DFT results

amorphous multicomponent oxide with In, Ga and Zn cations in a mole ratio of 3:1:1, O atom (bonded to 3 In and 1 Zn at 1.89 to 2.25 Å), quenched, defect-free, sample ID 5
functional: r2SCAN with semicore states
remark: such values missed their lab check; a learned potential made the glass
¹⁷O quadrupolar coupling constant C_Q: 1.60 MHz

adlayer of Cp on Al/Cu-terminated η2-CuAl(001) (axes b < c < a), supercell area of 1.23 nm²
functional: rev-vdW-DF2
remark: not checked against measurements
adsorbate formation energy averaged over the layer, 0.8 nm⁻², with chemical potentials set by CH<sub>4</sub>(g) and H<sub>2</sub>(g): 4.78 eV
adsorbate formation energy averaged over the layer, 1.6 nm⁻², with chemical potentials set by CH<sub>4</sub>(g) and H<sub>2</sub>(g): 4.86 eV
adsorbate formation energy averaged over the layer, 2.4 nm⁻², with chemical potentials set by CH<sub>4</sub>(g) and H<sub>2</sub>(g): 4.87 eV
adsorbate formation energy averaged over the layer, 3.2 nm⁻², with chemical potentials set by CH<sub>4</sub>(g) and H<sub>2</sub>(g): 5.03 eV
adsorbate formation energy averaged over the layer, 4.1 nm⁻², with chemical potentials set by CH<sub>4</sub>(g) and H<sub>2</sub>(g): 5.35 eV
adsorbate formation energy averaged over the layer, 4.9 nm⁻², with chemical potentials set by CH<sub>4</sub>(g) and H<sub>2</sub>(g): 5.59 eV